Calculated properties

monoclinic HfO2(001) between TiN(111) electrodes, Hf atom (bonded to 5 O at 1.97 to 2.23 Å; bonded to the added O; 2.6 Å into the monoclinic HfO2(001) from the electrode's outer plane) at interstitial O (0.9 Å outside the electrode's outer plane) in a stack by PBEsol ΔSCF on r2SCAN geometries (remark: atoms' shifts narrowly missed their lab check; one small model of the interface; without the defect, a final state screened by an electron from the metal, up to 1 eV under the poorly screened one; a final state screened by an electron from the metal, up to 1 eV under the poorly screened one; the frozen core made Hf's shifts 21% too large in test molecules) -> ΔBE (Hf 4f, same atom, with defect minus without) -0.06 eV, Hf 4f initial-state shift referenced to the same atom without the defect -0.21 eV, final-state term of ΔEB(Hf 4f) relative to the same atom in the defect-free model 0.15 eV
monoclinic HfO2(010) with molybdenum(110) top and bottom electrodes, Hf atom (bonded to 6 O at 1.99 to 2.63 Å; bonded to the added O; 2.5 Å into the monoclinic HfO2(010) from the electrode's outer plane) at interstitial O (1.5 Å outside the electrode's outer plane) in a stack by LAK ΔSCF on r2SCAN geometries (remark: atoms' shifts narrowly missed their lab check; one small model of the interface; without the defect, a final state screened by an electron from the metal, up to 1 eV under the poorly screened one; a final state screened by an electron from the metal, up to 1 eV under the poorly screened one; the frozen core made Hf's shifts 21% too large in test molecules) -> ΔBE (Hf 4f, same atom, with defect minus without) 0.22 eV
o-Hf0.5Zr0.5O2(100)/a-SiO2 heterostructure, Hf atom (bonded to 1 H at 2.02 Å and 7 O at 2.07 to 2.29 Å; bonded to the added H; 3.7 Å into the orthorhombic Hf0.5Zr0.5O2 from the interface) at interstitial H (charge -1; 4.2 Å into the orthorhombic Hf0.5Zr0.5O2 from the interface) in a stack by PBEsol ΔSCF on HSE06 geometries (remark: atoms' shifts narrowly missed their lab check; one small model of the interface; the alloy is an ordered stand-in; the frozen core made Hf's shifts 21% too large in test molecules) -> ΔBE (Hf 4f, same atom, with defect minus without) -0.28 eV, Hf 4f initial-state shift referenced to the same atom without the defect -0.17 eV, final-state term of ΔEB(Hf 4f) relative to the same atom in the defect-free model -0.11 eV
bilayer of a-HfO2 on top of a-Al2O3, Hf atom (bonded to 7 O at 1.99 to 2.43 Å; 2.7 Å from the defect's centre; 1.0 Å into the amorphous HfO2 from the interface) at interstitial H (charge +1; 0.7 Å into the amorphous HfO2 from the interface) in a stack by PBEsol ΔSCF on HSE06 geometries (remark: atoms' shifts narrowly missed their lab check; one small model of the interface; includes a wider rearrangement of the stack; the frozen core made Hf's shifts 21% too large in test molecules) -> Hf 4f core-electron binding energy shift (ΔCEBE), zeroed at the interior average of the amorphous HfO2 film without the defect 0.64 eV, Hf 4f ΔBE (initial-state part, ref. mean BE inside a-HfO2 without the defect) 0.56 eV, core-hole screening part of the hafnium 4f XPS peak shift from the mean position inside the defect-free amorphous HfO2 layer 0.08 eV
HfO2 (monoclinic, (001) orientation) on SiO2 (amorphous), Hf atom (bonded to 6 O at 1.97 to 2.19 Å; 2.7 Å from the defect's centre; 1.7 Å into the monoclinic HfO2 from the interface) at interstitial H (charge +1; 0.2 Å into the monoclinic HfO2 from the interface) in a stack by r2SCAN ΔSCF on HSE06 geometries (remark: atoms' shifts narrowly missed their lab check; one small model of the interface; the frozen core made Hf's shifts 21% too large in test molecules) -> ΔBE (Hf 4f, same atom, with defect minus without) 0.77 eV
m-ZrO2, Hf_Zr–Cl_O, charge +1, on the O site with 3 Zr at 2.05 to 2.16 Å, atom: Hf with 6 O at 2.03 to 2.32 Å and 1 Cl at 2.42 Å, part of the defect by r2SCAN ΔSCF (remark: such values missed their lab check, which had only other elements; the frozen core may make Hf's shifts 10 to 20% too large) -> Hf 4f BE shift referenced to the hafnium-on-zirconium defect with charge 0 0.25 eV, initial-state component of the Hf 4f XPS chemical shift, referenced to hafnium substituting for zirconium in the 0 charge state 0.30 eV, Hf 4f XPS shift due to final-state effects (referenced to hafnium substituting for zirconium in the 0 charge state) -0.05 eV
amorphous HfO2 on monolayer WSe2, Hf atom (bonded to 7 O at 2.02 to 2.29 Å; 2.1 Å from the defect's centre; 2.3 Å into the amorphous HfO2 from the interface) at an O dangling bond (backed by one Hf) (charge +1; 0.3 Å into the amorphous HfO2 from the interface) in a stack by PBEsol ΔSCF on HSE06+D3(BJ) geometries (remark: atoms' shifts narrowly missed their lab check; one small model of the interface; includes a wider rearrangement of the stack; atoms move off their sites; the frozen core made Hf's shifts 21% too large in test molecules) -> Hf 4f core-electron binding energy shift (ΔCEBE), zeroed at the interior average of the amorphous HfO2 film without the defect 0.53 eV, Hf 4f ΔBE (initial-state part, ref. mean BE inside a-HfO2 without the defect) 0.79 eV, core-hole screening part of the hafnium 4f XPS peak shift from the mean position inside the defect-free amorphous HfO2 layer -0.26 eV
m-HfO2, Cu_i–La_Hf, charge +2, atom: Hf with 7 O at 2.04 to 2.21 Å and 1 Cu at 2.58 Å, 2.6 Å from the defect by PBEsol ΔSCF on r2SCAN geometries (remark: such values missed their lab check, which had only other elements; the frozen core may make Hf's shifts 10 to 20% too large) -> Hf 4f XPS chemical shift relative to the defect-free host 0.42 eV
o-Hf0.5Zr0.5O2(100)/a-Al2O3 heterostructure, Hf atom (bonded to 6 O at 2.07 to 2.32 Å; 2.1 Å from the defect's centre; 1.1 Å into the orthorhombic Hf0.5Zr0.5O2 from the interface) at an O vacancy (charge 0; at the interface) in a stack by PBEsol ΔSCF on HSE06 geometries (remark: atoms' shifts narrowly missed their lab check; one small model of the interface; the alloy is an ordered stand-in; the frozen core made Hf's shifts 21% too large in test molecules) -> ΔBE (Hf 4f, same atom, with defect minus without) -0.73 eV, Hf 4f initial-state shift referenced to the same atom without the defect -0.23 eV, final-state term of ΔEB(Hf 4f) relative to the same atom in the defect-free model -0.50 eV